Computed values

Calculations on tetragonal Ti5MoMn4 [P4/mmm, No. 123] with r2SCAN yield a magnetic moment of 0.00 μB per atom.

Calculations on monoclinic La3In2Ga2 [C2/m, No. 12] with r2SCAN yield a magnetic moment of 0.06 μB per atom.

With r2SCAN, we obtain for rhombohedral SrRuF6 [R-3m, No. 166] a magnetic moment of 0.00 μB per atom.

Calculations on orthorhombic MgCoGe [Pnma, No. 62] with r2SCAN yield a magnetic moment of 0.00 μB per atom.

With r2SCAN+U, we obtain for orthorhombic FeOF [Pmc21, No. 26] a magnetic moment of 0.00 μB per atom.

With r2SCAN+rVV10, we obtain for orthorhombic C10H10BCl2F4Mo [Pmmn, No. 59] a magnetic moment of 0.00 μB per atom.

Calculations on triclinic V6GaAl2 [P-1, No. 2] with r2SCAN yield a magnetic moment of 0.00 μB per atom.

With r2SCAN, we obtain for KHgF6 [P-1] a magnetic moment of 0.00 μB per atom.